| Crystal | Space group | Case | Method | Remark | Substitution energy [eV] |
|---|---|---|---|---|---|
| PtAs2 | Pa-3 | Co substituting for Pt, 1 in 8 | PBE | doubtful | 1.0 |
| Hf$_3$ZrTi$_2$N$_6$ | P-1, no. 2 | substitutional ruthenium impurity at the titanium site, 1 in 4 | PET-OMat-S (machine-learned potential) | - | 4.4 |
| NbMo$_3$Se$_8$ | Pmm2, no. 25 | substitutional chlorine impurity at the selenium site (site 3 of 4), 1 in 16 | rev-vdW-DF2 | - | 0.1 |
| ordered Sb$_2$Se$_{0.5}$Te$_{2.5}$ | P2/m, no. 10 | substitutional arsenic impurity at the selenium site, 1 in 4 | MACE-MPA-0+D3(BJ) (machine-learned potential) | - | 0.9 |
| rock-salt yttrium phosphide | - | substitutional lanthanum impurity at the yttrium site, 1 in 16 | r2SCAN+SOC | doubtful: it includes the strain energy of another functional's geometry | 0.4 |
| ZrHfO4 | P-4m2 | In substituting for Hf, 1 in 4 | SevenNet-l3i5+D3(BJ) (machine-learned potential) | - | 7.6 |
| TiRuGe | P4/nmm, no. 129 | substitutional silicon impurity at the germanium site, 1 in 8 | PBEsol | - | -0.3 |
| ordered Zr$_{0.5}$Ti$_{0.5}$N | R-3m, no. 166 | substitutional hafnium impurity at the titanium site, 1 in 7 | MACE-MPA-0 (machine-learned potential) | - | -0.3 |
| WSeTe | P6$_3$mc, no. 186 | substitutional phosphorus impurity at the selenium site, 1 in 8 | PBE+D3(BJ) | - | 0.9 |
| PbI$_2$ (lead iodide) | - | substitutional bismuth impurity at the lead site in a sheet, 1 in 12 | PBEsol | - | 1.8 |
| CrSiTe$_3$ (chromium silicon telluride) | R-3, no. 148 | substitutional phosphorus impurity at the tellurium site, 1 in 18 | PBE+D3(BJ) | - | 0.7 |
| LiAsF$_6$ (lithium hexafluoroarsenate) | R-3, no. 148 | substitutional tin impurity at the arsenic site, 1 in 4 | r2SCAN | doubtful: two programs disagree under PBEsol | 1.9 |